Computed values

When Janus monolayer Sn2SeTe of SnS type with Sn–Se in the top sublayer and Sn–Te in the bottom sublayer (relaxed from a polar start) is calculated with PBEsol (remark: not checked against measurements), the metal-ion effective charge averaged over its polar off-centering is 5.7 e.
When an SnS-type monolayer of PbGeS2 (Ge and S above, Pb and S below) (relaxed from a polar start) is calculated with PBEsol (remark: not checked against measurements), the metal-ion effective charge averaged over its polar off-centering is 4.4 e.